compound; symmetry; case; theory; electron affinity χ [eV]; measured
HgCdSSe; R3m, No. 160; (11-20) surface, 8.5 Å film; DFT (PBE); 4.5; -
TiHf2S3Se3; Cm, No. 8; isolated sheet, 2 layers; HSE06 hybrid DFT; 5.1; -
KI; Fm-3m; (001) surface, 10.5 Å film; DFT (PBE); 1.8; KI (Fm-3m): electron affinity = 1.1 eV
Zr2Hf2Se4Te3S; -; isolated sheet; r2SCAN meta-GGA; 5.0; -